First-principles data

gaseous WO(OH), name: hydroxooxotungsten / binary-encounter-Bethe (BEB) theory on G0W0 levels//ωB97X-D3(BJ) (remark: not checked against measurements) / total ionization cross section at an incident electron energy of 10 eV 0.246 Å² / total ionization cross section at an incident electron energy of 12 eV 0.719 Å² / total ionization cross section at an incident electron energy of 15 eV 1.95 Å² / total ionization cross section at an incident electron energy of 20 eV 3.94 Å² / total ionization cross section at an incident electron energy of 30 eV 6.49 Å² / total ionization cross section at an incident electron energy of 50 eV 8.57 Å²
gaseous AgO, name: silver monoxide / binary-encounter-Bethe (BEB) theory on G0W0 levels//ωB97X-D3(BJ) (remark: not checked against measurements) / total ionization cross section at an incident electron energy of 10 eV 0.0880 Å² / total ionization cross section at an incident electron energy of 12 eV 0.481 Å² / total ionization cross section at an incident electron energy of 15 eV 1.38 Å² / total ionization cross section at an incident electron energy of 20 eV 3.02 Å² / total ionization cross section at an incident electron energy of 30 eV 5.17 Å² / total ionization cross section at an incident electron energy of 50 eV 7.06 Å²
gaseous AsH(OH), name: hydrido(hydroxo)arsenic / binary-encounter-Bethe (BEB) theory on G0W0 levels//ωB97X-D3(BJ) (remark: not checked against measurements) / total ionization cross section at an incident electron energy of 10 eV 0.186 Å² / total ionization cross section at an incident electron energy of 12 eV 0.540 Å² / total ionization cross section at an incident electron energy of 15 eV 1.35 Å² / total ionization cross section at an incident electron energy of 20 eV 2.75 Å² / total ionization cross section at an incident electron energy of 30 eV 4.69 Å² / total ionization cross section at an incident electron energy of 50 eV 6.15 Å²
gaseous Pd(PF3)3, name: tris(trifluorophosphine)palladium / binary-encounter-Bethe (BEB) theory on G0W0 levels//ωB97X-D3(BJ) (remark: not checked against measurements) / total ionization cross section at an incident electron energy of 10 eV 0.0855 Å² / total ionization cross section at an incident electron energy of 12 eV 0.784 Å² / total ionization cross section at an incident electron energy of 15 eV 2.05 Å² / total ionization cross section at an incident electron energy of 20 eV 5.23 Å² / total ionization cross section at an incident electron energy of 30 eV 12.3 Å² / total ionization cross section at an incident electron energy of 50 eV 19.6 Å²
gaseous GaMe3(py), name: trimethyl(pyridine)gallium / binary-encounter-Bethe (BEB) theory on Hartree-Fock orbitals with an ωB97M-V threshold (remark: not checked against measurements) / total ionization cross section at an incident electron energy of 10 eV 0.341 Å² / total ionization cross section at an incident electron energy of 12 eV 1.27 Å² / total ionization cross section at an incident electron energy of 15 eV 3.55 Å² / total ionization cross section at an incident electron energy of 20 eV 8.62 Å² / total ionization cross section at an incident electron energy of 30 eV 16.1 Å² / total ionization cross section at an incident electron energy of 50 eV 22.5 Å²
gaseous cyclohexanone / binary-encounter-Bethe (BEB) theory on G0W0 levels//ωB97X-D3(BJ) (remark: not checked against measurements) / total ionization cross section at an incident electron energy of 10 eV 0.0457 Å² / total ionization cross section at an incident electron energy of 12 eV 0.258 Å² / total ionization cross section at an incident electron energy of 15 eV 1.64 Å² / total ionization cross section at an incident electron energy of 20 eV 5.19 Å² / total ionization cross section at an incident electron energy of 30 eV 10.8 Å² / total ionization cross section at an incident electron energy of 50 eV 15.6 Å²
gaseous YCp2(SH), name: bis(cyclopentadienyl)(sulfanyl)yttrium / binary-encounter-Bethe (BEB) theory on Hartree-Fock orbitals with an ωB97M-V threshold (remark: not checked against measurements) / total ionization cross section at an incident electron energy of 10 eV 0.964 Å² / total ionization cross section at an incident electron energy of 12 eV 3.26 Å² / total ionization cross section at an incident electron energy of 15 eV 6.46 Å² / total ionization cross section at an incident electron energy of 20 eV 12.6 Å² / total ionization cross section at an incident electron energy of 30 eV 21.3 Å² / total ionization cross section at an incident electron energy of 50 eV 28.3 Å²
gaseous PtMe, name: methylplatinum / binary-encounter-Bethe (BEB) theory on G0W0 levels//ωB97X-D3(BJ) (remark: not checked against measurements) / total ionization cross section at an incident electron energy of 10 eV 0.580 Å² / total ionization cross section at an incident electron energy of 12 eV 1.70 Å² / total ionization cross section at an incident electron energy of 15 eV 3.48 Å² / total ionization cross section at an incident electron energy of 20 eV 6.15 Å² / total ionization cross section at an incident electron energy of 30 eV 9.36 Å² / total ionization cross section at an incident electron energy of 50 eV 11.6 Å²
gaseous MgCp(OtBu), name: (tert-butoxo)(cyclopentadienyl)magnesium / binary-encounter-Bethe (BEB) theory on G0W0 levels//ωB97X-D3(BJ) (remark: not checked against measurements) / total ionization cross section at an incident electron energy of 10 eV 0.472 Å² / total ionization cross section at an incident electron energy of 12 eV 1.61 Å² / total ionization cross section at an incident electron energy of 15 eV 4.54 Å² / total ionization cross section at an incident electron energy of 20 eV 10.8 Å² / total ionization cross section at an incident electron energy of 30 eV 19.7 Å² / total ionization cross section at an incident electron energy of 50 eV 26.9 Å²
gaseous AlH2(NHMe), name: dihydrido(methylamido)aluminium / binary-encounter-Bethe (BEB) theory on G0W0 levels//ωB97X-D3(BJ) (remark: not checked against measurements) / total ionization cross section at an incident electron energy of 10 eV 0.0802 Å² / total ionization cross section at an incident electron energy of 12 eV 0.472 Å² / total ionization cross section at an incident electron energy of 15 eV 1.64 Å² / total ionization cross section at an incident electron energy of 20 eV 4.01 Å² / total ionization cross section at an incident electron energy of 30 eV 7.11 Å² / total ionization cross section at an incident electron energy of 50 eV 9.33 Å²
gaseous MoH2Cl3, name: trichlorodihydridomolybdenum / binary-encounter-Bethe (BEB) theory on G0W0 levels//ωB97X-D3(BJ) (remark: not checked against measurements) / total ionization cross section at an incident electron energy of 10 eV 0.0554 Å² / total ionization cross section at an incident electron energy of 12 eV 0.437 Å² / total ionization cross section at an incident electron energy of 15 eV 2.43 Å² / total ionization cross section at an incident electron energy of 20 eV 6.59 Å² / total ionization cross section at an incident electron energy of 30 eV 11.8 Å² / total ionization cross section at an incident electron energy of 50 eV 15.6 Å²
gaseous TiFCl, name: chlorofluorotitanium / binary-encounter-Bethe (BEB) theory on G0W0 levels//ωB97X-D3(BJ) (remark: not checked against measurements) / total ionization cross section at an incident electron energy of 10 eV 0.144 Å² / total ionization cross section at an incident electron energy of 12 eV 0.379 Å² / total ionization cross section at an incident electron energy of 15 eV 1.47 Å² / total ionization cross section at an incident electron energy of 20 eV 3.43 Å² / total ionization cross section at an incident electron energy of 30 eV 5.93 Å² / total ionization cross section at an incident electron energy of 50 eV 7.96 Å²